Calculated properties

| formula | system | theory | remark | Arrhenius parameter Ea of molecular desorption at 400 °C [eV] | log10[k_des,mol (s⁻¹)] at 250 °C | log10[k_des,mol (s⁻¹)] at 400 °C | log10[k_des,mol (s⁻¹)] at 550 °C |
|---|---|---|---|---|---|---|---|
| amorphous SiO2 with 4.1 OH per nm² | MoCl5 adsorbed on a full inhibitor layer of butyl(dimethylamino)dimethylsilane (bound by SiMe2(nBu)(NMe2) + H* → SiC6H15* + C2H7N; 2.1 per nm²), 1.45 nm² cell | transition-state theory on HSE06-D3(BJ)//r²SCAN+rVV10 | not checked against measurements; one patch of a glass that a learned potential made; the slab has a lower form; with estimated vibrations | 0.68 | 10.0 | 11.5 | 12.4 |